Computed values

NaLiTe (Pnma), (010) face, 11.4 Å film by GAM -> E_vac − E_CBM 2.73 eV
BaPdS₂, (110)-cut slab, about 11 Å thick, with Sr for the outermost Ba by TASK -> E_vac − E_CBM 2.91 eV
ordered Sn₀.₂₅Ge₀.₇₅ (Cmcm), (001) face, 8.3 Å film, hydrogen-capped by optB88-vdW -> E_vac − E_CBM 4.15 eV
Ca₂CuF₈ (C2/m), (100) face, 4.4 Å film by PBEsol+D3(BJ) -> E_vac − E_CBM 5.66 eV
ordered Sr₀.₂Ca₀.₈S (C2/m), (010) face, 8.1 Å film by WC -> E_vac − E_CBM 1.75 eV
KScSe₂ (R3m), (112̄0) face, 13.8 Å film by DFT-HSE06 -> E_vac − E_CBM 2.38 eV
Al₂B₂P₃Sb (R3m), (112̄0) face, 9.1 Å film by DFT-r2SCAN -> E_vac − E_CBM 4.56 eV
ZnAlPS (R3m), (112̄0) face, 17.2 Å film by HISS -> E_vac − E_CBM 3.63 eV